formula  space group  theory  result
MgCl$_2$·2H$_2$O  #12  r2SCAN+rVV10  electron effective mass at 38° from the normal to the bc plane 0.40 m_e; m$_e$* along b 0.40 m_e; m$_e$* (38° from [001]) 0.46 m_e
Rb$_2$AgCl$_3$  #62  r2SCAN+rVV10  m$_e$* along b 0.38 m_e; electron effective mass along a 0.49 m_e; electron effective mass along c 0.51 m_e
C6H14O9  C2/c  r2SCAN+rVV10  m$_e$* at 30° from [101] 3.9 m_e; m$_e$* at 4° from [10−1] 7.4 m_e; m$_e$* along b 9.3 m_e
Tl$_2$VBrCl$_5$  #44  r2SCAN+U+rVV10  m$_e$* along b 1.6 m_e; electron effective mass along a 2.6 m_e; electron effective mass along c 42 m_e
Mn$_3$O$_2$F$_4$  #136  r2SCAN+U  m$_n$* parallel to the (001) plane 6.4 m_e; electron effective mass along c 6.2 m_e
GaBO$_3$  #62  DFT-r2SCAN  m$_e$* along b 0.44 m_e; electron effective mass along c 0.50 m_e; electron effective mass along a 0.69 m_e
C$_{10}$H$_{12}$O$_3$  #4  r2SCAN+rVV10  m$_e$* (11° from [001]) 2.7 m_e; m$_e$* along b 3.8 m_e; electron effective mass at 11° from the normal to the bc plane 10 m_e
Sr2ScO3I  P4/nmm  r2SCAN+rVV10  m$_n$* parallel to the (001) plane 0.47 m_e; electron effective mass along c 3.3 m_e
C$_6$H$_9$N$_7$O$_3$  #2  r2SCAN+rVV10  electron effective mass at 30° from the normal to the bc plane 5.9 m_e; m$_e$* (17° from [001]) 16 m_e; m$_e$* at 16° from [1−10] 21 m_e
Sr$_2$BiInO$_6$  #14  DFT-r2SCAN  m$_e$* along b 0.45 m_e; electron effective mass in a direction tilted 3 degrees from the perpendicular to the ab plane 0.55 m_e; m$_e$* (3° from [100]) 0.64 m_e
Ac$_3$Al$_2$TiO$_9$  #12  r2SCAN+U  m$_e$* along b 1.2 m_e; m$_e$* at 21° from [101] 1.5 m_e; [10−1]-direction electron mass 15 m_e
Tb2TeS2  Immm  r2SCAN+rVV10  electron effective mass along a 0.21 m_e; electron effective mass along c 0.69 m_e; m$_e$* along b 1.3 m_e
C13H14N2O6  P1  r2SCAN+rVV10  m$_e$* (5° from [100]) 2.8 m_e; [111]-direction electron mass 27 m_e
CrFeP  #62  DFT-r2SCAN  electron effective mass along c 3.7 m_e; m$_e$* along b 4.9 m_e; electron effective mass along a 10 m_e
AcH$_2$F  #194  DFT-r2SCAN  m$_n$* parallel to the (001) plane 1.9 m_e; electron effective mass along c 1.0 m_e
C$_{18}$H$_{15}$BrNO$_3$P  #2  r2SCAN+rVV10  electron effective mass in a direction tilted 5 degrees from the perpendicular to the ab plane 4.5 m_e; electron effective mass at 18° from the normal to the bc plane 7.7 m_e; electron effective mass at 11° from the b axis 11 m_e
Lu$_2$PdO$_4$  #64  DFT-r2SCAN  electron effective mass along c 1.4 m_e; m$_e$* along b 1.4 m_e
CsRb$_2$Ba$_2$Br$_7$  #44  r2SCAN+rVV10  electron effective mass along a 0.47 m_e; electron effective mass along c 0.47 m_e; m$_e$* along b 0.49 m_e
KCrAlH6  P-6m2  DFT-r2SCAN  m$_n$* parallel to the (001) plane 0.38 m_e
PbFCl-type CaHCl  P4/nmm  DFT-r2SCAN  m$_n$* parallel to the (001) plane 0.56 m_e; electron effective mass along c 1.2 m_e
C$_{14}$H$_{12}$CdN$_4$O$_5$S$_2$  #15  r2SCAN+rVV10  electron effective mass perpendicular to the ab plane 9.9 m_e; m$_e$* along b 19 m_e; electron effective mass along a 24 m_e
V$_2$OF$_5$  #1  r2SCAN+U  m$_e$* at 2° from [110] 17 m_e; m$_e$* at 2° from [1−10] 25 m_e
IrSeBr  P3m1  r2SCAN+rVV10  m$_n$* parallel to the (001) plane 1.0 m_e; electron effective mass along c 0.76 m_e
HgC$_2$NH$_8$Br$_3$  #11  r2SCAN+rVV10  m$_e$* along b 0.82 m_e; m$_e$* (15° from [001]) 0.99 m_e; electron effective mass at 15° from the normal to the bc plane 1.4 m_e
KZnMnCl$_5$  #15  r2SCAN+U+rVV10  electron effective mass in a direction tilted 7 degrees from the perpendicular to the ab plane 0.50 m_e; m$_e$* along b 0.51 m_e; m$_e$* (7° from [100]) 0.67 m_e
LiTlCo$_2$F$_8$  #65  r2SCAN+U  m$_e$* along b 0.69 m_e; electron effective mass along c 0.76 m_e; electron effective mass along a 0.86 m_e
Li$_2$MgVF$_6$  #146  r2SCAN+U  m$_n$* parallel to the (001) plane 0.62 m_e; electron effective mass along c 0.61 m_e
Hg$_3$Se$_2$Br$_2$  #12  r2SCAN+rVV10  m$_e$* (2° from [100]) 0.21 m_e; m$_e$* along b 0.29 m_e; electron effective mass in a direction tilted 2 degrees from the perpendicular to the ab plane 0.32 m_e
Cu$_3$Nb$_2$O$_8$  #2  DFT-r2SCAN  electron effective mass at 24° from the normal to the bc plane 1.5 m_e; effective electron mass at 29° to the b* axis 3.1 m_e; m$_e$* (26° from [001]) 33 m_e
tellurantimony (Sb$_2$Te$_3$)  -  r2SCAN+rVV10  m$_n$* parallel to the (001) plane 0.12 m_e; electron effective mass along c 0.34 m_e
NaAgTiCl$_6$  #149  r2SCAN+rVV10  m$_n$* parallel to the (001) plane 4.5 m_e; electron effective mass along c 15 m_e
K$_2$BC$_3$N$_3$  #43  DFT-r2SCAN  electron effective mass along c 2.8 m_e; electron effective mass along a 9.2 m_e; m$_e$* along b 9.3 m_e